Computed values

Cu (Fm-3m, cubic), Mn solute atom at the (111) surface, unreconstructed (557) slab with close-packed, square-faceted steps and 12.4 Å terraces, Mn embedded in the outermost layer on step-foot Cu sites at 7.6 Å intervals along the step
functional: DFT (PBEsol)
remark: converged only to about 0.04 eV
work-function shift Δφ with respect to the clean surface: 0.07 eV